Computed values

## Li2SbVO6 in R-3
vdW-DF-C09 results
theoretical Eg^dir: 1.987 eV

## orthorhombic ordered WS1.5Te0.5 in Pmc2_1, no. 26
PBE+D3(BJ) results
theoretical energy gap: 0.76 eV

## orthorhombic NiPdMnFe in Pmmm, no. 47
MACE-MPA-0 (machine-learned potential) results
softest optical mode frequency at q = 0 (negative if unstable): 147.4 cm^-1

## orthorhombic CsSrCl3 (cesium strontium chloride) in Cmcm, no. 63, +1.5% (100) biaxial strain
PBEsol+D3(BJ) results
remark: doubtful: it relaxed to a cell whose proportions differ from the given one's by over 8%
hole effective mass mh* harmonically averaged over directions: 1.481 m₀
energy difference ΔE with respect to the unstrained lattice: 2.324 meV per atom
mean in-plane normal stress in the tension-positive convention: 0.821 GPa

## trigonal Ge3N4 (germanium(IV) nitride) in P31c, no. 159
DFT-PBEsol results
atomic volume: 12.4 Å3/atom

## rhombohedral GaSc3O6 in R3, no. 146, at 4 GPa
PBE0 results
theoretical energy gap: 7.15 eV

## tetragonal NiFe2Ru in P4/mmm, no. 123, +1% [001] uniaxial strain
DFT-PBEsol results
atomic volume: 11.6 Å3/atom

## cubic Ti2CaBaO6 in Fm-3m, no. 225, +2.4% (001) biaxial strain
DFT-PBEsol results
hole effective mass mh* harmonically averaged over directions: 1.130 m₀
energy difference ΔE with respect to the unstrained lattice: 14.49 meV per atom
mean in-plane normal stress in the tension-positive convention: 7.946 GPa

## B3 aluminum arsenide
SCAN results
ΔE relative to the WZ phase: -8.23 meV per atom

## Li4TiO4 in Cmcm, +1% uniaxial strain along [001]
GLLB-SC results
remark: doubtful
hole effective mass mh* harmonically averaged over directions: 2.373 m₀

## rhombohedral Sc2O3 (scandia) in R3m, no. 160, -2.4% [11-20] uniaxial strain
DFT-r2SCAN results
hole effective mass mh* harmonically averaged over directions: 0.999 m₀

## tetragonal ordered Hf0.25Zr0.75O2 in P-4m2, no. 115
DFT-r2SCAN results
remark: doubtful: it includes the strain energy of another functional's geometry
E_f: -3.80 eV atom⁻¹

## tetragonal SnCO4 in P4/nbm, no. 125
DFT-PBE results
density ρ: 6.120 g cm⁻³
mean nearest-neighbour distance: 1.559 Å
unit cell dimension a: 5.118 Å
c-axis lattice parameter: 4.033 Å
mean distance between the tin site and the 8 closest atoms: 2.243 Å

## TiSiC2 in P3m1, +1.2% biaxial strain in the (0001) plane
RPBE results
remark: doubtful
electron effective mass m*: 0.31 m₀

## monoclinic ordered Ge0.25Si0.75O2 in P2/m, no. 10, -1.2% [100] uniaxial strain
DFT-PBE results
energy difference ΔE with respect to the unstrained lattice: 1.106 meV per atom
uniaxial stress σ (positive in tension): -3.236 GPa

## rhombohedral AlGa2InAs4 in R3m, no. 160
GFN1-xTB (tight binding) results
atomic volume: 23.9 Å3/atom